Crystal	Space group	System	Theory	Spread in axial thermal expansivity (largest minus smallest) from 300 to 1600 K, by molecular dynamics with a foundation-model potential [×10⁻⁶ K⁻¹]
MoHf₃C₄	R3̄m, rhombohedral	temperature: 1600	PET-MAD	0.2